Simulation summary

At the ωB97M-V/SMD//B3LYP-D4 level, the aqueous reaction Si(NHSiH3)2F-NHSiH3 + HF + H3O⁺ (Si–N cleavage, silicon nitride cluster model) (with 3 extra water molecules treated explicitly, 1 mol L⁻¹ preassembled etchant, via an associative pathway) (remark: this method missed its lab check) shows a relative Gibbs energy of the adduct INT2 (25 °C, separated reactants as zero) of -25.1 kJ mol⁻¹.
At the LC-ωPBE-D3(BJ)/SMD//B3LYP-D4 level, the Si(NHSiH3)2(NH2)-NHSiH3 + HF reaction in water (Si–N bond breaking, silicon nitride cluster model) (3 additional explicit water molecules, 1 M etchant, associative mechanism) (remark: this method missed its lab check) shows a relative Gibbs energy of the adduct INT2 (25 °C, separated reactants as zero) of 27.6 kJ mol⁻¹, a ΔG(TS3, H transfer) vs. separated reactants at 25 °C of 29.9 kJ mol⁻¹ and a free energy of adduct intermediate IM3 with respect to the isolated reactants at 25 °C of -7.3 kJ mol⁻¹.
At the ωB97M-V/C-PCM//B3LYP-D4 level, the aqueous cleavage of the Ga-As bond of Ga(OH)2(H2O)-AsH2 (a cluster model of GaAs) by HBr (3 further explicit waters, etchant at 1 mol/L, its parts already together, a path on which the metal first binds the new group) (remark: this method missed its lab check; includes the metal's uptake of water; the metal may hold too few waters) shows a relative Gibbs energy ΔG of INT2 (bond uncleaved, incoming non-water group bound to the metal, 25 °C, separated reactants as zero) of -13.6 kJ mol⁻¹.